Compound & Symmetry & Theory & Remark & Result \\
\hline
LaAlSe2 & P21 & r2SCAN+D3(BJ) & - & hole effective mass m$_h$* harmonically averaged over directions 0.384 m₀ \\
Sc$_2$InYN$_4$ & No. 65 & DFT-PBEsol & doubtful & hole effective mass m$_h$* harmonically averaged over directions 0.422 m₀ \\
Al$_2$ZrO$_5$ & No. 63 & DFT-r2SCAN & - & hole effective mass m$_h$* harmonically averaged over directions 1.183 m₀ \\
SrScTe$_3$ & No. 12 & DFT-PBEsol & doubtful & hole effective mass m$_h$* harmonically averaged over directions 0.517 m₀ \\
Cs$_2$SN$_2$ & No. 166 & DFT (LDA) & - & hole effective mass m$_h$* harmonically averaged over directions 1.545 m₀; Hill shear modulus 12.07 GPa; aggregate Young's modulus Y (VRH) 30.88 GPa; elastic constant C$_{11}$ 40.93 GPa; elastic constant C$_{12}$ 16.80 GPa \\
Li$_2$SrPbAs$_2$ & No. 164 & DFT-r2SCAN & - & hole effective mass m$_h$* harmonically averaged over directions 0.250 m₀; median photon energy hν for optical transitions 2.542 eV \\
HgPbCl6 & R-3 & AM05 & doubtful & hole effective mass m$_h$* harmonically averaged over directions 2.031 m₀ \\
Cd2Sn2S3Se & R3m & optB88-vdW & doubtful: the gap is so narrow that the bands may be inverted & hole effective mass m$_h$* harmonically averaged over directions 0.328 m₀ \\
Ag$_3$SF & No. 146 & PBEsol+D3 & - & hole effective mass m$_h$* harmonically averaged over directions 0.950 m₀; Hill shear modulus 10.32 GPa; aggregate Young's modulus Y (VRH) 29.48 GPa; elastic constant C$_{11}$ 87.05 GPa; elastic constant C$_{12}$ 58.11 GPa \\
MgSbTe2Br & C2/m & DFT-r2SCAN & - & hole effective mass m$_h$* harmonically averaged over directions 0.535 m₀ \\
hexagonal trilithium phosphide & - & SCAN & - & hole effective mass m$_h$* harmonically averaged over directions 0.667 m₀ \\
SrGaAlS$_4$ & No. 125 & PBEsol+D3 & - & hole effective mass m$_h$* harmonically averaged over directions 0.833 m₀ \\